A surface As atom (bonded to 3 Ga, and to Al of the adsorbate; 0.1 Å below the adsorbate-free surface's top heavy atom; one of 2 alike) beside the adsorbed product of the step AlMe3 → AlMe2* + Me* on bare (110) face of GaAs (surface concentration Γ = 0.74 nm⁻²) was studied in PBEsol ΔSCF on r2SCAN+rVV10 geometries (remark: its lab check passed, but had no case like this; the product may have lower forms), where its ΔE$_{B}$(As 3d5/2) relative to the substrate line equals -0.07 eV.